Calculated properties

A (001)-oriented film of Cu3Al2 intermetallic (thickness ≈ 10 Å, indexed as {103} in the underlying tetragonal cell) was studied in PBEsol, where its density of states N(E) averaged over approximately EF ± 0.2 eV equals 0.319 states/eV per atom.
The (100) face of TiNbO4 (titanium niobium oxide) [#65] (d_slab = 6.6 Å) was studied in PBE, where its density of states N(E) averaged over approximately EF ± 0.2 eV equals 0.443 states/eV per atom.
The (001) face of MgCuAs (magnesium copper arsenide) [#129] (d_slab = 6.3 Å) was studied in RPBE (remark: doubtful), where its density of states N(E) averaged over approximately EF ± 0.2 eV equals 0.059 states/eV per atom.
A (10-10)-oriented film of Fe2Ni intermetallic (≈10-Å-thick layer, film plane {211} in the underlying cubic frame, outermost Fe exchanged for Ru) was studied in PBE, where its density of states N(E) averaged over approximately EF ± 0.2 eV equals 1.246 states/eV per atom, its spin polarisation of the electronic states near the Fermi level equals -26.30 % and its largest on-site spin moment equals 2.616 μB.
Within LDA, an α-tungsten disilicide(001) slab (d_slab = 7.9 Å) is found to have a density of states N(E) averaged over approximately EF ± 0.2 eV of 0.639 states/eV per atom.
a L12 Au3Li(111) slab (d_slab = 9.2 Å) was studied in RPBE+D3 (remark: doubtful), where its density of states N(E) averaged over approximately EF ± 0.2 eV equals 0.301 states/eV per atom.
Within PBE, the (001) surface of C49 HfSi2 [Cmcm] (5.5 Å film) is found to have a density of states N(E) averaged over approximately EF ± 0.2 eV of 0.447 states/eV per atom.
Within BLYP, the (010) face of NiCuAl2 intermetallic [#8] (d_slab = 8.7 Å) is found to have a density of states N(E) averaged over approximately EF ± 0.2 eV of 0.402 states/eV per atom.
A (100)-oriented film of AgAl3 intermetallic (approximately 10 Å thick, {111} in cubic notation) was studied in PBE, where its density of states N(E) averaged over approximately EF ± 0.2 eV equals 0.348 states/eV per atom.
A 2D form of 1T-titanium diselenide (2-layer stack) was studied in LDA, where its density of states N(E) averaged over approximately EF ± 0.2 eV equals 0.316 states/eV per atom.
Within PBEsol, the (110) surface of MoNi [P4/mmm] (5.5 Å film) is found to have a density of states N(E) averaged over approximately EF ± 0.2 eV of 1.244 states/eV per atom.
The (100) face of LiFeP (lithium iron phosphide) [#129] (d_slab = 3.7 Å) was studied in PBEsol (remark: doubtful), where its density of states N(E) averaged over approximately EF ± 0.2 eV equals 1.025 states/eV per atom.
The (11-20) face of CoRu intermetallic [#166] (d_slab = 9.0 Å) was studied in PBEsol, where its density of states N(E) averaged over approximately EF ± 0.2 eV equals 1.486 states/eV per atom, its spin polarisation of the electronic states near the Fermi level equals -14.48 % and its largest on-site spin moment equals 1.503 μB.
Within r²SCAN, LaScGe (lanthanum scandium germanide) [#139] is found to have a density of states N(E) averaged over approximately EF ± 0.2 eV of 1.198 states/eV per atom.
The (010) face of CoNiSi2 (cobalt nickel silicide) [#31] (d_slab = 15.4 Å) was studied in LDA, where its density of states N(E) averaged over approximately EF ± 0.2 eV equals 0.553 states/eV per atom.
CoNiSi4 [R-3m] was studied in PBE (remark: doubtful), where its density of states N(E) averaged over approximately EF ± 0.2 eV equals 0.192 states/eV per atom.